{"formula": "gas-phase reaction GeF2Cl2 → GeF2Cl + Cl", "xc": "ωB97M(2)//PBE0-D3(BJ)", "bond dissociation enthalpy at 298 K [kJ/mol]": 387.3}
{"formula": "amorphous In-Zn-O with In:Zn = 1:5", "case": "Zn atom (bonded to 4 O; 3.46 Å from the defect) at an O vacancy (charge 0; the missing O was bonded to 4 Zn; nearest metals Zn at 1.5 Å, Zn at 1.8 Å, Zn at 2.0 Å, Zn at 2.4 Å and Zn at 3.2 Å)", "xc": "HSE06 on r²SCAN geometries", "remark": "such values missed their lab check; a learned potential made the glass", "quadrupole coupling C_Q of ⁶⁷Zn [MHz]": -18.9}
{"formula": "Si", "case": "B-Fe pair (B_Si–Fe_i), most stable geometry for each charge state", "xc": "DD-r²SCAN", "relaxation volume (charge 0) [Å³]": -12.7, "slope of the formation energy with tensile biaxial strain in the (001) plane (charge 0) [meV/%]": 100, "slope of the formation energy with tensile strain under uniaxial stress along [110] (charge 0, minimum over orientations) [meV/%]": 40, "slope of the formation energy with tensile strain under uniaxial stress along [110] (charge 0, maximum over orientations) [meV/%]": 53}
{"formula": "H2SO4-assisted hydrolysis of the Si–O bond in Si(CH3)(OH)2-OSiH3 (a low-k organosilicate cluster model) in aqueous solution", "case": "associative alternative to the most favorable pathway found, 1 M etchant as a preformed complex, 3 added explicit waters", "xc": "r²SCAN-D4/SMD//B3LYP-D4", "remark": "this method missed its lab check", "Gibbs energy barrier at 25 °C (largest rise from the reactants or any minimum reached first) [kJ/mol]": 80.3}
{"formula": "Pca2₁ HfO2 with 6.25% Ce on the cation sites", "case": "0% biaxially strained (001) film, disorder represented by a single Hf30Ce2O64 SQS, concerted polarization flip along the tetragonal pathway", "xc": "HSE06 on r²SCAN+rVV10 geometries", "theoretical band gap (at the transition state) [eV]": 4.22}
{"formula": "In-Ga-Zn oxide (amorphous, 2:1:1 metal atomic ratio)", "case": "O atom (bonded to 3 In and 1 Ga; 2.43 Å from the defect) at an O vacancy (charge +2; the missing O was bonded to 2 In, 1 Ga and 1 Zn; nearest metals Zn at 2.2 Å, Ga at 2.4 Å, In at 2.4 Å, In at 2.6 Å and Zn at 3.5 Å)", "xc": "r²SCAN", "remark": "not checked against measurements; a learned potential made the glass; without the cell's charged background, about 0.2 eV higher per unit of positive charge; with the core hole its sign may differ", "initial-state O 1s binding-energy shift (relative to its element's mean in the defect-free film) [eV]": 0.78, "initial-state O 1s binding-energy shift (relative to the same atom without the defect) [eV]": 0.40}
{"formula": "bare TiN(100)", "case": "reaction [CH3O]* + Ru(EtCp)(dmpd) → dmpd* + [CH3O]Ru(EtCp) (Ru(EtCp)(dmpd) = (2,4-dimethylpentadienyl)(ethylcyclopentadienyl)ruthenium) at a full inhibitor layer of trimethoxy(propyl)silane (bound by Si(nPr)(OMe)3 → SiC5H13O2* + CH3O*; 1.7 per nm²), less one molecule per cell,, 1.78 nm² cell, gas at 10 Pa", "xc": "transition-state theory on r²SCAN+rVV10", "remark": "not checked against measurements; from a constrained structure, not a true saddle; its electronic state is in doubt; with estimated vibrations", "Arrhenius activation energy of the reaction from the adsorbed state (250 °C) [eV]": 2.26, "log10 of the prefactor of the reaction from the adsorbed state in s⁻¹ (250 °C)": 13.6, "log10 of the rate constant of the reaction from the adsorbed state in s⁻¹ (250 °C)": -8.2, "log10 of the reaction probability per collision (250 °C)": -21.0}
{"formula": "Ge", "sg": "Fd-3m", "case": "[100] tensile test at a constant confining pressure of 8 GPa, other stresses relaxed, stress and strain measured from the hydrostatically compressed state", "xc": "r²SCAN", "distance between the Ge-Ge neighbours that the load stretches most (at 12.5% tensile strain) [Å]": 2.442, "distance between the Ge-Ge neighbours that the load stretches most (at 15% tensile strain) [Å]": 2.456, "distance between the Ge-Ge neighbours that the load stretches most (at 17.5% tensile strain) [Å]": 2.471, "distance between the Ge-Ge neighbours that the load stretches most (at 20% tensile strain) [Å]": 2.486}
{"formula": "In2PdLi", "sg": "Fm-3m", "case": "r2SCAN-relaxed structure", "xc": "HSE06", "ballistic conductance per area (across the (001) plane) [×10¹⁵ S/m²]": 0.589, "ballistic conductance per area (across the (110) plane) [×10¹⁵ S/m²]": 0.601, "ballistic conductance per area (across the (111) plane) [×10¹⁵ S/m²]": 0.628}
{"formula": "gas-phase ion-pair formation e⁻ + BMe2F → BMeF⁺ + CH3⁻ + e⁻", "xc": "B2GP-PLYP-D3(BJ)//ωB97X-D3(BJ)", "remark": "not checked against measurements", "thermochemical threshold energy at 0 K [eV]": 11.38}
{"formula": "organosilica glass (SiCOH) with equimolar CH3 and Si (model composition Si22C22O33H66)", "case": "reaction Si-O + H2 → Si-H + H-O of one molecule with one Si-O bond, representative scissile bond of 1.64 Å, attacked Si center bearing 2 O and 2 C, departing O 2-fold coordinated by Si with a bond angle of 149°", "xc": "PBE0-D3(BJ) on r²SCAN+rVV10 geometries", "remark": "the glass is a bond-switching model", "theoretical gap of the cell at Γ (before the molecule comes) [eV]": 7.66, "theoretical gap of the cell at Γ (with the molecule beside it, before it reacts) [eV]": 7.73, "theoretical gap of the cell at Γ (at the transition state) [eV]": 7.12, "theoretical gap of the cell at Γ (in the product) [eV]": 7.76}
{"formula": "c-In2O3", "case": "interstitial Cu (Cu_i)", "xc": "HSE06", "remark": "a lower state may be missing; a charge may not be stable; the carriers may be the host's own; this method missed its lab check", "highest stable charge [e]": 3}
{"formula": "CO/Rh(111)", "case": "supercell area of 1.01 nm²", "xc": "RPBE//rev-vdW-DF2", "mean adsorption energy per adsorbate (negative if bound) (1.0 per nm²) [eV]": -1.58, "mean adsorption energy per adsorbate (negative if bound) (4.0 per nm²) [eV]": -1.54, "mean adsorption energy per adsorbate (negative if bound) (6.0 per nm²) [eV]": -1.49, "mean adsorption energy per adsorbate (negative if bound) (7.9 per nm²) [eV]": -1.46, "mean adsorption energy per adsorbate (negative if bound) (9.9 per nm²) [eV]": -1.35, "mean adsorption energy per adsorbate (negative if bound) (11.9 per nm²) [eV]": -1.25}
{"formula": "bare Cu(111)", "case": "reaction C5H4N* + H2 → pyridine + H* at a full inhibitor layer of pyridine (bound by pyridine → C5H4N* + ½ H2; 4.7 per nm²), 1.48 nm² cell", "xc": "RPBE//r²SCAN+rVV10", "remark": "r2SCAN+rVV10 missed its lab check on layers' densities and losses", "transition-state energy (relative to the separated reactants) [eV]": 1.18, "largest barrier from a minimum on the path itself [eV]": 0.66, "reaction energy (from the separated reactants to the adsorbed products) [eV]": -0.68, "reaction energy (from the separated reactants to the separated products) [eV]": -1.89, "desorption energy of the gaseous product [eV]": -1.21}
{"formula": "cubic In2O3 (space group Ia-3) in which Ge replaces 3.12% of the In atoms (9.5×10²⁰ cm⁻³)", "case": "neutral dopant in a periodic supercell, site coordinated by 6 O, undoped r2SCAN lattice parameters, site symmetry -3, without SOC", "xc": "r²SCAN", "remark": "not checked against measurements; another form is close in energy, and other methods may prefer it", "Fermi level above the conduction band edge (undoped host with as many electrons in rigid bands) [eV]": 1.207, "density of states at the Fermi level (undoped host with as many electrons in rigid bands) [per eV per cm³]": 1.6e+21}
{"formula": "H3PO4-assisted hydrolysis of the Si–N bond in the silicon nitride cluster model Si(NHSiH3)F2-NHSiH3 in aqueous solution", "case": "microsolvated by 3 extra waters, 1 mol/L etchant, associative route", "xc": "PBE0-D3(BJ)/SMD//B3LYP-D4", "remark": "this method missed its lab check", "Gibbs energy of the seventh transition state relative to the separated reactants (H transfer, 25 °C) [kJ/mol]": 21.3, "Gibbs energy of the seventh intermediate relative to the separated reactants (adduct, 25 °C) [kJ/mol]": 2.1, "Gibbs energy of the eighth transition state relative to the separated reactants (Si-N breaks, 25 °C) [kJ/mol]": 27.2, "Gibbs energy of the product complex relative to the separated reactants (25 °C) [kJ/mol]": -32.9}